HfFe4Ge2 (P42/mnm) by r²SCAN => electronic density of states N(EF) with SO coupling 0.60 per eV per atom
Pd6AuGa2 (Fmmm) by r²SCAN => electronic density of states N(EF) with SO coupling 0.35 per eV per atom
PdAu2Zn6 (C2/m) by r²SCAN => electronic density of states N(EF) with SO coupling 0.19 per eV per atom
La6Ga2Bi (Immm) by r²SCAN => electronic density of states N(EF) with SO coupling 0.77 per eV per atom
Ta3NbW4 (Pmmm) by r²SCAN => electronic density of states N(EF) with SO coupling 0.78 per eV per atom, atomization energy per atom with SOC 7.49 eV atom⁻¹
NiRh2Te2 (Ibam) by r²SCAN => electronic density of states N(EF) with SO coupling 0.35 per eV per atom
Ag4Au8In (Pmm2) by r²SCAN => electronic density of states N(EF) with SO coupling 0.28 per eV per atom
Y3Pt4Al7 (C2/m) by r²SCAN => electronic density of states N(EF) with SO coupling 0.44 per eV per atom, atomization energy per atom with SOC 5.22 eV atom⁻¹
Ac2IrHg (R-3m) by r²SCAN => electronic density of states N(EF) with SO coupling 0.88 per eV per atom
SrIrAl5 (P4/mmm) by r²SCAN => electronic density of states N(EF) with SO coupling 0.28 per eV per atom
Mg6GaBi (Amm2) by r²SCAN => electronic density of states N(EF) with SO coupling 0.31 per eV per atom
Hf4Ru7As6 (Im-3m) by r²SCAN => electronic density of states N(EF) with SO coupling 0.48 per eV per atom
BaAgBi2 (P4/nmm) by r2SCAN+rVV10 => electronic density of states N(EF) with SO coupling 0.60 per eV per atom
SnSb2Te4 (Cmcm) by r2SCAN+rVV10 => electronic density of states N(EF) with SO coupling 0.012 per eV per atom
Sr2MgPd4Sn3 (P-4m2) by r²SCAN => electronic density of states N(EF) with SO coupling 0.52 per eV per atom
Na2AgAuTe2 (P-6m2) by r2SCAN+rVV10 => electronic density of states N(EF) with SO coupling 0.011 per eV per atom
Cs2BiCu3F12 (R-3m) by r²SCAN => electronic density of states N(EF) with SO coupling 0.10 per eV per atom
RhPdBi4 (P4/mmm) by r2SCAN+rVV10 => electronic density of states N(EF) with SO coupling 0.45 per eV per atom
PtCu2Ga2 (C2/m) by r²SCAN => electronic density of states N(EF) with SO coupling 0.26 per eV per atom
Sr3Ir2Ga2 (Pbcm) by r²SCAN => electronic density of states N(EF) with SO coupling 0.41 per eV per atom
Na2PuSnTe4 (P2/m) by r2SCAN+rVV10 => electronic density of states N(EF) with SO coupling 0.51 per eV per atom
Y6Ga2Bi (Immm) by r²SCAN => electronic density of states N(EF) with SO coupling 0.60 per eV per atom
RhPt3 (Cmmm) by r²SCAN => electronic density of states N(EF) with SO coupling 1.58 per eV per atom, atomization energy per atom with SOC 5.18 eV atom⁻¹
Ba4SiTeI2 (P2/m) by r2SCAN+rVV10 => electronic density of states N(EF) with SO coupling 0.05 per eV per atom
Fe3Pt (Pm-3n) by r²SCAN => electronic density of states N(EF) with SO coupling 0.48 per eV per atom, atomization energy per atom with SOC 4.95 eV atom⁻¹
Fr2Pu3S6 (C2/m) by r2SCAN+rVV10 => electronic density of states N(EF) with SO coupling 0.82 per eV per atom
La3Au7Ge4 (C2/m) by r²SCAN => electronic density of states N(EF) with SO coupling 0.35 per eV per atom
Ca2ScPt3Si4 (P-4m2) by r²SCAN => electronic density of states N(EF) with SO coupling 0.47 per eV per atom, atomization energy per atom with SOC 5.15 eV atom⁻¹
Ca2PtSi2 (P4/mbm) by r²SCAN => electronic density of states N(EF) with SO coupling 0.37 per eV per atom, atomization energy per atom with SOC 4.52 eV atom⁻¹
TiPd9Sn2 (P4/mmm) by r²SCAN => electronic density of states N(EF) with SO coupling 0.21 per eV per atom
ordered ScTe0.75Se0.25 (Cmmm) by r²SCAN => electronic density of states N(EF) with SO coupling 0.62 per eV per atom
ScMgIr2 (P4/mmm) by r²SCAN => electronic density of states N(EF) with SO coupling 0.33 per eV per atom, atomization energy per atom with SOC 5.37 eV atom⁻¹